Calculated properties

formula, case, method, remark, calculated gap between the doped cell's filled and empty bands (at the sampled k-points) [eV]
Fd-3m diamond containing 2.8×10²¹ cm⁻³ of substitutional Te (1.56% of all C sites), "periodic array of neutral dopants, at the undoped r2SCAN lattice, site symmetry 3m, no spin-orbit coupling", TASK on r²SCAN geometries, "not checked against measurements; another form is close in energy, and other methods may prefer it", 0.228